## adsorbed Cu monomer on compressively strained Au(111) (1.5%, biaxial)
transition-state theory on r2SCAN+rVV10 results
remark: not checked against measurements; only a scale, as the barrier is under 3 kT
adatom hop rate per path along the easy diffusion direction at 250 °C: 2.2e+11 s⁻¹
adatom hop rate per path along the easy diffusion direction at 400 °C: 3.8e+11 s⁻¹

## single Ge atom adsorbed on monolayer 1T-PtS2
transition-state theory on rev-vdW-DF2 with r2SCAN+rVV10's prefactor results
remark: the same calculation in r2SCAN+rVV10 missed its lab check on barriers
adatom hop rate per path along the easy diffusion direction at 25 °C: 2.4e+10 s⁻¹
adatom hop rate per path along the easy diffusion direction at 100 °C: 5.9e+10 s⁻¹

## one Co atom coadsorbed with 0.25 monolayer of Cl on Ir(111)
transition-state theory on PBEsol results
remark: not checked against measurements; a lower route may have been missed; it has partly or wholly broken a bond of the surface; the added element's arrangement is assumed; the prefactor is assumed, and may be tenfold off
adatom hop rate per path along the easy diffusion direction at 25 °C: 2600 s⁻¹
adatom hop rate per path along the easy diffusion direction at 100 °C: 250000 s⁻¹
adatom hop rate per path along the easy diffusion direction at 250 °C: 4.9e+07 s⁻¹
adatom hop rate per path along the easy diffusion direction at 400 °C: 9.8e+08 s⁻¹

## Ag adatom on Ta(100)
transition-state theory on PBEsol with r2SCAN+rVV10's prefactor results
remark: the same calculation in r2SCAN+rVV10 missed its lab check on barriers
adatom hop rate per path along the easy diffusion direction at 25 °C: 740 s⁻¹
adatom hop rate per path along the easy diffusion direction at 100 °C: 57000 s⁻¹
adatom hop rate per path along the easy diffusion direction at 250 °C: 8e+06 s⁻¹
adatom hop rate per path along the easy diffusion direction at 400 °C: 1.2e+08 s⁻¹

## single Ti self-adatom on Ti(0001) under 1.5% biaxial tension
transition-state theory on PBEsol results
remark: not checked against measurements
adatom hop rate per path along the easy diffusion direction at 25 °C: 3.2e+10 s⁻¹

## isolated Cu adatom on 2 ML of pseudomorphic Ru on Pt(111)
transition-state theory on RPBE with r2SCAN+rVV10's prefactor results
remark: not checked against measurements; the added element's arrangement is assumed; only a scale, as the barrier is under 3 kT
adatom hop rate per path along the easy diffusion direction at 250 °C: 2.6e+11 s⁻¹
adatom hop rate per path along the easy diffusion direction at 400 °C: 4.3e+11 s⁻¹

## Co monomer on Cu(111) with a quarter of the first-layer atoms replaced by Ir
transition-state theory on r2SCAN+rVV10 results
remark: not checked against measurements; the added element's arrangement is assumed
adatom hop rate per path along the easy diffusion direction at 25 °C: 11000 s⁻¹
adatom hop rate per path along the easy diffusion direction at 100 °C: 540000 s⁻¹
adatom hop rate per path along the easy diffusion direction at 250 °C: 4.5e+07 s⁻¹
adatom hop rate per path along the easy diffusion direction at 400 °C: 5.3e+08 s⁻¹

## Cu monomer on Al(111) with a quarter of the first-layer atoms replaced by Ti
transition-state theory on RPBE with r2SCAN+rVV10's prefactor results
remark: not checked against measurements; the adatom is metastable, as it's lower once it enters or rearranges the surface; the added element's arrangement is assumed; only a scale, as the barrier is under 3 kT
adatom hop rate per path along the easy diffusion direction at 400 °C: 9e+10 s⁻¹